Computed values

| Compound | Space group | System | Method | Remark | Result |
|---|---|---|---|---|---|
| Mo2Ru | I4/mmm | in the unit cell of Ta2Ru | r²SCAN | - | mean distance to the nearest neighbour 2.738 Å; mean distance from the Mo site to its 14 nearest neighbours 2.958 Å |
| CsNa2Au3Bi2 | R-3m | - | optPBE-vdW | doubtful: it relaxed to a cell whose proportions differ from the given one's by over 8% | lowest optical phonon at the zone centre (negative if imaginary) 16.83 cm⁻¹ |
| Y2ZrAs3 | I4/mmm | - | DFT-LDA | - | calculated band gap 0.00 eV |
| CsRbSn2O3 | C2 | - | MACE-MPA-0 (machine-learned potential) | - | formation energy -1.54 eV/atom |
| Rh7Ga | Fm-3m | +0.8% uniaxial strain along [001] | GGA-PBEsol | - | volume 13.5 Å³/atom |
| Ag2ZnSn | I-4m2 | - | r²SCAN+D3(BJ) | doubtful: it includes the strain energy of another functional's geometry | formation energy 0.10 eV/atom |
| Ag2SiSe2Te | Cmc2_1 | - | DFT-LDA | - | hole mass (harmonic mean over directions) 0.503 m_e |
| RbNaCdSe2 | I-4m2 | - | r²SCAN | - | formation energy -1.13 eV/atom |
| Zr2PdNiCu2In2 | P-4m2 | - | MACE-MPA-0 (machine-learned potential) | without LO-TO splitting | highest zone-center phonon frequency 190 cm-1 |
| Sn4TiS4Se6 | P3m1 | - | DFT-LDA | - | volume 22.9 Å³/atom |
| CaYCu2Ge2 | P-3m1 | - | SG4 | - | lowest optical phonon at the zone centre (negative if imaginary) 42.61 cm⁻¹ |
| ZrRuSi2 | R-3m | in the unit cell of ZrCoSi2 | HSE | without LO-TO splitting | highest zone-center phonon frequency 456 cm-1 |
| AgIn2PSe2 | I-4m2 | - | r²SCAN | doubtful | lattice thermal conductivity along the c axis at 300 K 0.902 W/(m K) |
| HgSbP | Cm | - | optB88-vdW | - | volume 30.4 Å³/atom |
| NaGaO2 | R-3m | +2% (0001) biaxial strain | r²SCAN | - | energy relative to the unstrained cell 9.297 meV/atom; mean in-plane stress, positive in tension 7.060 GPa |
| In4SOTe4 | Imm2 | - | r²SCAN+D3(BJ) | - | volume 39.5 Å³/atom |